| compound | case | theory | remark | result |
|---|---|---|---|---|
| a free-standing (101) film of 8 cation layers cut from polar orthorhombic (Pca21) ZrO2 | polar axis c, with 2 × (F⁻ added on the positive face and O replaced by F on the negative face) per 37 Å² cell | r2SCAN+rVV10 | not checked against measurements; the k-mesh can miss a band edge | electron affinity (from the bulk band edge, polarization's positive face) 3.28 eV; electron affinity (from the bulk band edge, polarization's negative face) 1.51 eV |
| substrate-free HfO2 film 6 cation layers thick, cut parallel to the (010) plane of the monoclinic P21/c crystal | with 1 × (3 O replaced by 2 N) on each face per 26 Å² cell | r2SCAN+rVV10 | not checked against measurements; the k-mesh can miss a band edge | electron affinity (from the bulk band edge, mean of both faces) 3.72 eV |